DFT results

At the r2SCAN+D3(BJ) level, a Cl-on-S substitution (site 3 of 4) in WSnS4 (P-3m1, no. 164) (1 in every 24 substituted) shows a substitution energy of 1.20 eV.

At the HSE06 level, B substituting for Si in BeSiSb2 (I-42d) (1 in 8) (remark: doubtful: it includes the strain energy of another functional's geometry) shows a substitution energy of 1.38 eV.

According to TM, Bi substituting for Sb in Hf2GeSb (R3m) (1 in 13) (remark: doubtful: it includes the strain energy of another functional's geometry) has a substitution energy of 0.77 eV.

According to HSE06, a Na-on-Ti substitution in ramsdellite TiO2 (1 in every 8 substituted) has a substitution energy of 11.03 eV.

According to HSE06, Zn substituting for Mg in Mg3Co4Si4 (I-43m) (1 in 12) has a substitution energy of 0.64 eV.

According to SOGGA, Ta substituting for Ti in TiV7 (R-3m) (1 in 4) (remark: doubtful: it includes the strain energy of another functional's geometry) has a substitution energy of -0.06 eV.

At the HSE06 level, a S-on-O substitution in Y6In2CO (Fm-3m, no. 225) (1 in every 4 substituted) shows a substitution energy of 2.66 eV.

At the PET-OMat-S (machine-learned potential) level, an Au-on-Sn substitution in hexagonal Ni3Sn (1 in every 6 substituted) shows a substitution energy of 1.13 eV.

According to LDA, Pb substituting for Sb in RbLi2SbBr6 (R-3) (1 in 4) (remark: doubtful: it includes the strain energy of another functional's geometry) has a substitution energy of 0.31 eV.

According to r2SCAN, a Fe-on-Al substitution in MnAl2Si (P63/mmc, no. 194) (1 in every 16 substituted) (remark: doubtful) has a substitution energy of 0.25 eV.

According to HSE06, a Zn-on-Si substitution (4-fold site) in IrNiSi4 (R-3m, no. 166) (1 in every 16 substituted) (remark: doubtful: it includes the strain energy of another functional's geometry) has a substitution energy of 0.57 eV.

At the PBEsol+D3(BJ) level, a Si-on-Ga substitution in LiCuGa2Se4 (I-42m, no. 121) (1 in every 10 substituted) (remark: doubtful: it includes the strain energy of another functional's geometry) shows a substitution energy of 1.56 eV.

At the vdW-DF-cx level, Ru substituting for Ga in alpha-AgGaO2 (R-3m) (1 in 7) (remark: doubtful: it includes the strain energy of another functional's geometry) shows a substitution energy of 3.06 eV.

At the r2SCAN level, Ti substituting for V in Mg3V2O8 (Cmce) (1 in 4) shows a substitution energy of 1.01 eV.

According to AM05, an Ag-on-Nb substitution (5-fold site) in Ba2Nb5O9 (P4/mmm, no. 123) (1 in every 10 substituted) (remark: doubtful: it includes the strain energy of another functional's geometry) has a substitution energy of 3.77 eV.

At the rVV10 level, a Ta-on-Nb substitution in NbTe5 (Cmcm, no. 63) (1 in every 6 substituted) shows a substitution energy of 0.39 eV.

According to r2SCAN+D3(BJ), a P-on-N substitution (site 2 of 7) in YSc5AlN7 (Cm, no. 8) (1 in every 14 substituted) has a substitution energy of 2.32 eV.

According to HSE06, a Sn-on-Hf substitution in ScHfN2 (P4/mmm, no. 123) (1 in every 8 substituted) has a substitution energy of 6.69 eV.

According to HSE06, La substituting for Sc in rock-salt ScN (Fm-3m) (1 in 16) has a substitution energy of 3.78 eV.

At the PBEsol level, Zn substituting for Al (next to 12 Al) in AuAl7 (Fm-3m) (1 in 56) shows a substitution energy of 0.22 eV.

According to MS0, a Ge-on-Sb substitution in HgSbP (P3m1, no. 156) (1 in every 9 substituted) has a substitution energy of -0.09 eV.

According to r2SCAN, a B-on-C substitution (next to 3 Mo and 3 Zr) in Zr2Mo2C3 (P-1, no. 2) (1 in every 15 substituted) has a substitution energy of 0.41 eV.

At the HSE06 level, a Pt-on-Ni substitution (next to 6 Au and 6 Ni) in Ni7Au2 (P-31m, no. 162) (1 in every 21 substituted) (remark: doubtful: it includes the strain energy of another functional's geometry) shows a substitution energy of 0.15 eV.

At the PET-MAD-S 1.6 (machine-learned potential) level, a Pb-on-Sn substitution (next to 3 Ge and 1 Si) in SnGe4Si (Pm, no. 6) (1 in every 4 substituted) shows a substitution energy of 0.58 eV.

At the r2SCAN level, a Mg-on-In substitution (11-fold site) in CaPdIn5 (P4/mmm, no. 123) (1 in every 20 substituted) shows a substitution energy of -0.10 eV.

According to PBEsol, a Ru-on-Co substitution in EuCo2P2 (I4/mmm, no. 139) (1 in every 10 substituted) has a substitution energy of 0.22 eV.

At the optB86b-vdW level, a Te-on-S substitution (next to 6 Pb) in Pb3Sn2S2Se3 (R3m, no. 160) (1 in every 8 substituted) (remark: doubtful: it includes the strain energy of another functional's geometry) shows a substitution energy of 0.89 eV.

At the r2SCAN+rVV10 level, a P-on-Te substitution in PdTe2 (P-3m1, no. 164) (1 in every 18 substituted) (remark: doubtful: it includes the strain energy of another functional's geometry) shows a substitution energy of 0.86 eV.

At the LDA level, W substituting for Bi in Bi2Ge3O9 (P63/m) (1 in 4) (remark: doubtful: it includes the strain energy of another functional's geometry) shows a substitution energy of 2.89 eV.

According to PBEsol, a W-on-Cu substitution in TiCu2Al (Fm-3m, no. 225) (1 in every 16 substituted) has a substitution energy of 1.17 eV.

According to PET-OMat-S (machine-learned potential), an Au-on-Mo substitution in MoAl5 (R-3c, no. 167) (1 in every 8 substituted) has a substitution energy of 1.83 eV.

At the r2SCAN level, a Pb-on-Ag substitution in Ag2O3 (Fdd2, no. 43) (1 in every 12 substituted) shows a substitution energy of -2.41 eV.